- W(NtBu)2(NMe2)2 adsorbed on bare Pd(111), molecular adsorbate, areal density 0.61 nm⁻²: rev-vdW-DF2 shortest interfacial N-Pd bond, adsorbate N to substrate Pd 2.13 Å
- (101) surface of α-cristobalite SiO2 with 4.9 Q³ silanols/nm², band of the antisymmetric Hf-N stretch of N bonded to two C and Hf (mixed with the rock of CH3 bonded to N; bend of OH bonded to Hf and Si; one mode per cell) at the reacting site after the step B-O-H* + Hf(NMe2)4 → B-O-Hf(NMe2)3* + HNMe2 (earlier: BCl3 binds at O-H and loses Cl as HCl, then H2O replaces the grafted group's Cl with OH, releasing HCl (twice)), in-plane cell area of 1.6 nm²: r²SCAN+rVV10 (remark: the product may have lower forms) mean internuclear distance r of the bonds taking part in the stretch 2.035 Å, longitudinal Cartesian force constant between the bonded atoms 17.5 eV/Å², relative contribution of the named vibration to the band 36 %
- hafnium(IV) oxide in Pca2_1, (La_Hf + Y_Hf) complex, charge -1, spin 1/2, about C1 symmetry, nucleus: Hf with 7 O at 2.04 to 2.23 Å, 3.02 Å from the atom with the most spin: HSE06 (remark: this charge is never the stable one; the electron may be partly the host's own; the isotropic part lacks core polarization) ¹⁷⁷Hf HFC principal value Aii (lowest in magnitude) -6.11 MHz, ¹⁷⁷Hf principal hyperfine coupling constant (middle by magnitude) -6.37 MHz, ¹⁷⁷Hf principal hyperfine coupling constant (largest in magnitude) -7.06 MHz
- α-aluminum(III) oxide in R-3c, (C_O + Mg_Al) complex, ground-state structure at each charge state q: HSE06 (remark: the supercell may bias an open shell's anisotropy; its two charges lie on unlike sites or axes; not checked against measurements) thermodynamic transition level ε(+1/0) relative to the valence band maximum at a hydrostatic volumetric strain of -1.5% 3.355 eV, thermodynamic transition level ε(+1/0) relative to the valence band maximum at a hydrostatic volumetric strain of +1.5% 3.305 eV, Fermi level above EV at which the stable charge state changes between +1 and 0, with +2% biaxial strain in the (001) plane 3.188 eV, (+1/0) charge transition level above the VBM at -1% strain under uniaxial stress along [100], most favorable defect orientation 3.337 eV, (+1/0) charge transition level above the VBM at +1% strain under uniaxial stress along [100], most favorable defect orientation 3.359 eV
- unsupported (110) slab of rutile GeO2 (space group P42/mnm) containing 4 cation layers, 2×1 cell, 1 × (O → 2 Cl) on each face, 36 Å² cell: r²SCAN+rVV10 (remark: not checked against measurements) in-plane surface stress τ in the direction of the 5.75 Å cell vector (positive in tension) 0.71 N/m, surface stress in the in-plane direction orthogonal to the 5.75 Å edge of the surface cell (positive values tensile) -1.21 N/m, shear surface stress abs(f12) (axis 1 along the 5.75 Å lattice vector) 0.00 N/m
- indium monophosphide, Bi_In center, N↑ − N↓ equivalent to 1 μB at q = +1 and 0 μB at q = 0: HSE06 (remark: such energies were too low in their lab check) vertical emission energy for radiative electron capture at charge state +1 0.45 eV, vertical electron photoionization energy of the defect in charge state 0 0.75 eV, vertical luminescence energy for valence-band hole capture, initial defect charge 0 0.60 eV, vertical photoionization energy for hole emission from charge state +1 0.90 eV
- multilayer MoSe2 (N = 4 layers) in AbA/BcB/CaC/AbA registry, sites labeled bottom to top, uppercase for anions and lowercase for cations: rev-vdW-DF2 (remark: not checked against measurements; sensitive to the choice of valence shells) interlayer binding energy per interface 22.61 meV/Å^2
- amorphous LaAlO3, reaction La-O + CH3OH → La-OCH3 + H-O of one molecule with one La-O bond, at one 2.68 Å bond picked as typical, with the attacked La bonded to 6 O, and the leaving O to 1 Al and 3 La at angles of 92°, 100° and 141° to the bond: r²SCAN on r²SCAN+rVV10 geometries (remark: not checked against measurements; a learned potential made the glass; other bonds change too; the search is unsure in glasses with a metal) pre-reactive complex energy relative to the separated reactants (free molecule and empty glass) 2.30 eV
- ZrSiO4 glass, reaction Si-O + NH3 → Si-NH2 + H-O of one molecule with one Si-O bond, at one 1.67 Å bond chosen for a low-energy saddle point, where the Si under attack has 4 O neighbours and the leaving O has 1 Si and 2 Zr, its other bonds lying at 98° and 105° to this one: r²SCAN on r²SCAN+rVV10 geometries (remark: barely checked against measurements; a learned potential made the glass; other bonds change too; probably about 0.2 eV too low, to judge by coupled cluster on molecules; the search is unsure in glasses with a metal; includes the molecule's move from another atom, where it may react more easily; a higher saddle may lie on the way) Ea (from the molecule's lowest state next to the bond) 1.15 eV
- Ru(0001), with a quarter layer of O in hcp hollows (2×2), band of the symmetric Ru-O stretch of O bonded to In and three Ru (mixed with the O-In stretch of In bonded to two C and O; one mode per cell) at the reacting site after the step InMe3 → InMe2* + Me*, in-plane cell area of 1.0 nm²: rev-vdW-DF2 (remark: the product may have lower forms) mean internuclear distance r of the bonds taking part in the stretch 2.081 Å
- a shorted capacitor of polar (Pca21) Hf0.5Zr0.5O2 (001) between Ta-ended TaN(111) electrodes, 8 cation planes thick, ordered alloy, rock-salt TaN strained to fit the film, abrupt single-domain model, polarization counted from cubic fluorite, with 1/2 N added for each outermost cation at its top interface, polarized toward the top interface, at the interface that the polarization points toward: r²SCAN+rVV10 (remark: not checked against measurements; an electrode reconstructed; the film became distorted at an interface; the film reconstructed here) maximum O–cation rumpling at the film's termination (positive for O outward) 1.61 Å
- bcc Mo symmetric tilt Σ9 (114)/[1-10] GB with As solute, solute on the Mo site 2.1 Å away from the interface plane, boundary area of 0.84 nm² per solute atom: r²SCAN (remark: this method missed its lab check) energy of the segregated solute minus that of the solute on a substitutional site in bulk Mo -0.72 eV
- interstitial F in loosely packed, low-density amorphous InGaZnO4 (5.53 g/cm³), averaged over sites: HSE06 (relaxed in HSE06) (remark: a learned potential made the glass; not checked against measurements; a lower hop is often missed; one hop doesn't show how mobile it is) minimum single-hop activation energy for F migration, q = -1 1.15 eV
- an O vacancy near the interface of nitrided SiO2 on 4H-SiC(11-20), 0.6 Å into the amorphous SiO2 from interface 1, at a site bonded to 2 Si: HISS (remark: one site in one model; a metastable level in HSE06; the same calculation in HSE06 missed its lab check) trap energy ET − EV for the +2/+1 transition, with EV of 4H-SiC 0.60 eV, trap energy ET − EV for the +1/0 transition, with EV of 4H-SiC 0.42 eV
- amorphous In-Ga-Zn oxide (In:Ga:Zn = 10:1:1), O atom (neighbours In at 2.12 Å (which has 5 O), In at 2.13 Å (6 O), In at 2.22 Å (4 O), In at 2.52 Å (6 O); 3.56 Å from the defect) at an O vacancy holding one H (charge -1; as H on metal; the missing O was bonded to 3 In; nearest metals In at 1.8 Å, In at 2.2 Å, In at 2.2 Å, In at 2.9 Å and In at 3.6 Å): r²SCAN ΔSCF (remark: not checked against measurements; a learned potential made the glass; it may ionize in a larger cell; metals trap two of the electrons, and in HSE06 such forms are almost never as stable as charge +1; without the cell's charged background, about 0.2 eV higher per unit of positive charge) O 1s core-level binding energy shift relative to the O average in the defect-free film -0.63 eV
- zinc-blende GaP in F-43m, Ta on Ga's site, in its lowest form at each charge: HSE06 (remark: the spin is unsure; not checked against measurements) relaxation volume in charge state -1 with the Fermi level at the valence band maximum 5.8 Å³, relaxation volume of the defect with charge -1, electron chemical potential at the CBM 9.0 Å³, minimum dE_f/dε over defect orientations for biaxial tensile strain in the (001) plane, q = -1, EF at the VBM -52 meV/%, biaxial strain coefficient of the defect formation energy ((001) plane, tensile positive), highest value over all orientations, charge state -1, Fermi energy at the valence-band edge -6 meV/%, rate of change of the formation energy with uniaxial-stress tensile strain along [110], q = -1, Fermi energy at the valence band edge, lowest value over orientations -25 meV/%, upper limit over orientations of the formation energy vs. tensile strain slope, uniaxial stress along [110], charge -1, Fermi energy at the valence band edge -3 meV/%